First-principles data

formula & symmetry & functional & remark & ΔH$_{mix}$ relative to SnGe$_{2}$ (Imma) and PbGe$_{2}$ (Imma) [meV/atom] \\
\hline
SnPb$_{3}$Ge$_{8}$ & Cm & GGA-PBEsol & doubtful & 7.040 \\